monoclinic HfO₂ (P2₁/c), nearest-neighbor Nb_Hf–Si_Hf pair, charge -1, spin 1, about C1 symmetry, nucleus: Si with 5 O at 1.69 to 1.86 Å, part of the defect, 3.26 Å from the atom with the most spin / PBEsol on HSE06 geometries / integrated spin magnetization in the atom's Voronoi volume 0.029 electrons